Calculated properties

Ag1.467Cu0.533ZnSnS4 [I-42m], random alloy by hybrid DFT (HSE06) => computed band gap bowing parameter 0.54 eV
PbSe₀.₇₅₆S₀.₂₄₄ [Fm-3m, no. 225], configurationally random alloy by hybrid DFT (HSE06) => computed band gap bowing parameter -0.01 eV